Computed values

formula	space group	case	theory	remark	result
Mg8TiHg7	Pmm2	(114) surface	r²SCAN	on the second side of (114), next to Mg and Ti	r2SCAN final-state (FS) energy of H2 split into neighbouring adsorbates -0.51 eV
orthorhombic KLiCdTe2 (potassium lithium cadmium telluride)	Cmc21	-	r²SCAN+rVV10	-	volume 30.6 Å³/atom
orthorhombic DyAl3C3 (dysprosium aluminum carbide)	Pnma	(102) slab	r²SCAN+rVV10	-	E_surf 2.18 J m⁻²
triclinic Sr7Sn23Sb2O32	P1	-	HSEsol	-	volume 17.8 Å³/atom
tetragonal Mg-Pd-Pt compound MgPd2Pt5	I4/mmm	-	r²SCAN	-	bulk elastic modulus 216 GPa
monoclinic In2AlP3 (indium aluminum phosphide)	Cc	-	HSE	-	magnetization M 0.00 μB/atom
tetragonal Nb-Ga compound Nb3Ga	P4/mmm	-	r²SCAN	-	enthalpy of formation -0.21 eV atom⁻¹
triclinic Ag16Hg8PdGe8S31	P1	-	r²SCANh	-	volume 22.9 Å³/atom
Zr2Zn3	I4/mmm	(110) surface	r²SCAN	-	work function 3.82 eV
monoclinic IrIn31Sb32 (iridium indium antimonide)	C2	-	r²SCAN+rVV10	-	theoretical density 5.77 g/cm3; decomposition energy (negative if stable) 40 meV per atom; E_coh 2.97 eV atom⁻¹; DOS at E_F 0.11 per eV per atom
Li17MnTiTa17O36	Cm	-	HSEsol	-	volume 9.3 Å³/atom
Sc2Nb2AlC2Cl	P63/mmc	face: (0 0 1)	r²SCAN	-	⟨γ⟩_Wulff 0.86 J m⁻²; surface area fraction of the dominant form on the equilibrium crystal shape 67 %; flatness of the equilibrium crystal shape 3.75; elongation of the equilibrium crystal shape 1; Wulff shape sphericity Ψ 0.68; energy of formation of a 5 nm nanocrystal -0.835 eV atom⁻¹